Calculated properties

| Formula | Case | Theory | Remark | Result |
|---|---|---|---|---|
| amorphous oxide with a metal composition of In:Ga:Zn = 2:2:1 | O atom (of a hydroxyl; neighbours In at 2.22 Å (which has 5 O), In at 2.28 Å (6 O), In at 2.42 Å (5 O); H at 0.973 Å; 0.97 Å from the defect) at interstitial H (charge +1; as a hydroxyl; nearest metals In at 2.6 Å, In at 2.8 Å, In at 2.9 Å, In at 3.0 Å and Ga at 3.1 Å), 1 eV broadening, energy scale calibrated to ZnO's measured peak | r²SCAN with a full core hole | not checked against measurements; a learned potential made the glass | O K-edge XAS peak cross-section (1st of 3 peaks) 1.35 Mb; O K-edge XAS peak cross-section (peak 2 of 3) 0.81 Mb; O K-edge NEXAFS cross section at the 3rd of 3 maxima 0.43 Mb |
| amorphous oxide with a metal composition of In:Ga:Zn = 1:1:4 | O atom (of a hydroxyl; neighbours Zn at 1.96 Å (which has 4 O), Zn at 2.01 Å (4 O), In at 2.36 Å (5 O); H at 0.980 Å; 0.98 Å from the defect) at interstitial H (charge +1; as a hydroxyl; nearest metals Zn at 2.3 Å, Zn at 2.4 Å, Zn at 2.5 Å, Zn at 2.6 Å and In at 2.7 Å), 1 eV broadening, energy scale calibrated to ZnO's measured peak | LAK with a full core hole on r²SCAN geometries | not checked against measurements; a learned potential made the glass | O K-edge XAS peak cross-section (1st of 2 peaks) 1.42 Mb; O K-edge XAS peak cross-section (peak 2 of 2) 0.43 Mb |